r²SCAN predicts that V2Tc (space group P-3m1) has a bulk modulus of 246 GPa.

r²SCAN gives CoRh2Zn (space group Fm-3m, no. 225) a bulk modulus of 209 GPa.

r²SCAN+rVV10 gives Ti2Al2C (space group P-3m1, no. 164) a bulk modulus of 134 GPa.

r²SCAN predicts that Hf8HgZn2C6Bi (space group P2_1/m, no. 11) has a bulk modulus of 147 GPa.